First-principles data

Crystal, Space group, Case, Functional, 365 nm extinction ratio as a wire-grid polarizer [dB], Wire grid polarizer transmission (365 nm) [%]
Li2CdSi, P63/mmc, -, "Meep, on r2SCAN+rVV10", 38.5, 64
MoTeSe, R3m, -, "Meep, on r2SCAN with the gap of HSE06", 50.8, 60
W₂MoReC₄, "Amm2, No. 38", -, "Meep, on r2SCAN", 65.4, 58
BaCaSi, "P4/nmm, No. 129", "gap: HSE06, wavelength: 365, period: 100, width: 30, height: 150", "Meep, on r2SCAN with the gap of HSE06", 29.2, 65
Sc₂In₂Te₃Se, "R3̄m, No. 166", -, "Meep, on r2SCAN", 42.2, 62
CuPdO₂, "Pmna, No. 53", -, "Meep, on r2SCAN+U with the gap of HSE06", 14.1, 76
Cd₃ZnTe₄, "P4̄3m, No. 215", -, "Meep, on r2SCAN+rVV10 with the gap of HSE06", 16.7, 73
tin hexathiohypodiphosphate (Sn₂P₂S₆), "R3̄, No. 148", -, "Meep, on r2SCAN with the gap of HSE06", 16.6, 73
Ca₄Y₂Pb₂CO, "P4/mmm, No. 123", "gap: HSE06, wavelength: 365, period: 100, width: 30, height: 150", "Meep, on r2SCAN", 33.0, 64
Hf2TaPt6, Cmcm, -, "Meep, on r2SCAN", 56.4, 57
ScTaIr₂Sb₂, "I4̄2d, No. 122", "gap: G0W0, wavelength: 365, period: 100, width: 30, height: 150", "Meep, on r2SCAN with the gap of G0W0@r2SCAN", 50.9, 57
ZnMn₃O₇, "R3̄, No. 148", -, "Meep, on r2SCAN with the gap of HSE06", 0.9, 96
BaCu₂O₄, "I4₁/a, No. 88", "gap: HSE06, wavelength: 365, period: 100, width: 30, height: 150", "Meep, on r2SCAN with the gap of HSE06", 15.3, 74
TiWSi₄, "F222, No. 22", -, "Meep, on r2SCAN", 53.2, 59
Pb₃Se₂S, "P6₃/mmc, No. 194", -, "Meep, on r2SCAN+rVV10 with the gap of HSE06", 44.6, 63
SnGe₄Se₅, "Pnma, No. 62", -, "Meep, on r2SCAN+rVV10 with the gap of HSE06", 42.0, 59
Ti₃W₂ReSi₁₂, "C222, No. 21", "gap: HSE06, wavelength: 365, period: 100, width: 30, height: 135", "Meep, on r2SCAN", 56.9, 61
HgCdAsP₃, "C2, No. 5", -, "Meep, on r2SCAN+rVV10 with the gap of HSE06", 47.4, 60
Ag₂Te₃, "Fdd2, No. 43", -, "Meep, on r2SCAN+rVV10", 22.9, 65
Ag₂HgSiO₄, "Fmm2, No. 42", -, "Meep, on r2SCAN with the gap of HSE06", 2.8, 87
CaCu₂O₄, "I4₁/a, No. 88", -, "Meep, on r2SCAN+U with the gap of HSE06", 19.8, 71
VWP₄, "Cm, No. 8", -, "Meep, on r2SCAN", 48.9, 56
Li2MgCdBi2, P-4m2, -, "Meep, on r2SCAN+rVV10 with the gap of HSE06", 53.8, 57
HfAsTe, Immm, -, "Meep, on r2SCAN", 36.5, 63
Hf4Ni4Ga2SbAs, I-4, "gap: HSE06, wavelength: 365, period: 100, width: 30, height: 140", "Meep, on r2SCAN with the gap of HSE06", 57.5, 60
Y₄Rh₇As₆, "Im3̄m, No. 229", -, "Meep, on r2SCAN", 26.5, 65
Sc₂SnTe₃Se, "R3m, No. 160", -, "Meep, on r2SCAN with the gap of HSE06", 41.6, 62
Sc₈MgRu₁₂Sn₃, "I4/mmm, No. 139", -, "Meep, on r2SCAN", 47.7, 60
WAlB, Cmcm, -, "Meep, on r2SCAN", 59.4, 57
WReO₄, "P2₁2₁2, No. 18", -, "Meep, on r2SCAN+U with the gap of HSE06", 24.0, 67
RuIr2, P63/mmc, -, "Meep, on r2SCAN+rVV10", 35.4, 74
Zr₄TiN₅, "I4/m, No. 87", -, "Meep, on r2SCAN", 3.0, 56